Simulation summary

compound & system & functional & remark & initial-state O 1s binding energy relative to the average for oxygen in the defect-free film [eV] & defect-induced initial-state shift in the O 1s binding energy of the same atom [eV] \\
\hline
amorphous In-Ga-Zn oxide (In:Ga:Zn = 4:1:1) & O atom (bonded to 2 In and 1 Ga; 3.17 Å from the defect) at interstitial H (charge -1; as a hydroxyl; nearest metals Ga at 2.5 Å, Ga at 2.5 Å, In at 2.6 Å, In at 2.7 Å and In at 2.8 Å) & r2SCAN & not checked against measurements; a learned potential made the glass; the structure isn't a minimum in HSE06; metals trap two of the electrons, and in HSE06 such forms are almost never as stable as charge +1; without the cell's charged background, about 0.2 eV higher per unit of positive charge; with the core hole its sign may differ & 0.20 & 0.37 \\
amorphous multicomponent oxide with In, Ga and Zn cations in a mole ratio of 1:4:1 & O atom (bonded to 1 In and 2 Ga; 2.53 Å from the defect) at an O vacancy holding two H (charge 0; as two H on metals; the missing O was bonded to 1 In, 1 Ga and 2 Zn; nearest metals Zn at 1.9 Å, Zn at 2.0 Å, In at 2.2 Å, Ga at 2.3 Å and Ga at 3.6 Å) & r2SCAN & not checked against measurements; a learned potential made the glass; includes a lasting rearrangement of the glass; with the core hole its sign may differ & -0.12 & -0.14 \\